Computed values

Formula; Space group; Method; Density [g/cm3]; Formation energy with respect to competing phases [meV/atom]; Cohesive energy (E_coh) [eV atom⁻¹]; Density of states at the Fermi level [per eV per atom]
monoclinic Pd2GaSb; P21/c, No. 14; r²SCAN; 9.38; 33; 3.91; 0.29